Computed values

We ran DFT-r2SCAN on tetragonal Y2IrPd intermetallic in P4/mmm and found that its average Y Bader charge is 1.68 e, its average Ir Bader charge is -1.90 e and its average Pd Bader charge is -1.45 e.
We ran DFT-r2SCAN on tetragonal Hf3Mn2Au intermetallic in P4/mmm and found that its average Hf Bader charge is 1.11 e, its average Mn Bader charge is -0.89 e and its average Au Bader charge is -1.55 e.
We ran DFT-r2SCAN on orthorhombic CaLa2Pt intermetallic in Cmcm and found that its average Ca Bader charge is 1.16 e, its average La Bader charge is 0.56 e and its average Pt Bader charge is -2.28 e.
We ran r2SCAN+rVV10 on orthorhombic As4Cs2SiZn3 in C222 and found that its average Cs Bader charge is 0.75 e, its average Zn Bader charge is 0.55 e, its average Si Bader charge is 0.99 e and its average As Bader charge is -1.04 e.
When tetragonal Cr8Fe intermetallic in I4/mmm is calculated with DFT-r2SCAN, the average Cr Bader charge is 0.07 e and the average Fe Bader charge is -0.58 e.
We ran r2SCAN+rVV10 on rhombohedral rubidium palladium telluride (RbPd2Te3) in R-3m and found that its average Rb Bader charge is 0.79 e, its average Pd Bader charge is -0.19 e and its average Te Bader charge is -0.14 e.
When orthorhombic scandium iridium boride (Sc3Ir7B2) in Cmmm is calculated with DFT-r2SCAN, the average Sc Bader charge is 1.69 e, the average Ir Bader charge is -0.76 e and the average B Bader charge is 0.13 e.
We ran DFT-r2SCAN on rhombohedral rhodium platinum antimonide (RhPt3Sb8) in R-3 and found that its average Rh Bader charge is -0.60 e, its average Pt Bader charge is -0.89 e and its average Sb Bader charge is 0.41 e.
When monoclinic AsBi2SbSc4 in P2/m is calculated with r2SCAN+rVV10, the average Sc Bader charge is 1.58 e, the average Bi Bader charge is -1.46 e, the average Sb Bader charge is -1.62 e and the average As Bader charge is -1.78 e.
When tetragonal La2ZnGa intermetallic in P4/mmm is calculated with DFT-r2SCAN, the average La Bader charge is 1.17 e, the average Zn Bader charge is -1.02 e and the average Ga Bader charge is -1.32 e.
We ran DFT-r2SCAN on orthorhombic La12Cu5In intermetallic in Immm and found that its average La Bader charge is 0.75 e, its average Cu Bader charge is -1.43 e and its average In Bader charge is -1.89 e.
We ran DFT-r2SCAN on orthorhombic YMg5Ni2 intermetallic in Immm and found that its average Y Bader charge is 1.59 e, its average Mg Bader charge is 1.18 e and its average Ni Bader charge is -3.75 e.
When La2CuMnSe5 in Cmc21 is calculated with DFT-r2SCAN, the average La Bader charge is 1.84 e, the average Cu Bader charge is 0.44 e, the average Mn Bader charge is 1.18 e and the average Se Bader charge is -1.06 e.
We ran r2SCAN+rVV10 on triclinic C11H14BrNO2 in P-1 and found that its average C Bader charge is 0.20 e, its average H Bader charge is 0.12 e, its average O Bader charge is -1.23 e, its average N Bader charge is -1.28 e and its average Br Bader charge is -0.09 e.
We ran r2SCAN+rVV10 on IrI4 in C2/m and found that its average Ir Bader charge is 0.16 e and its average I Bader charge is -0.04 e.
When monoclinic YSc2Mg8 intermetallic in C2/m is calculated with DFT-r2SCAN, the average Y Bader charge is 0.85 e, the average Sc Bader charge is 0.84 e and the average Mg Bader charge is -0.32 e.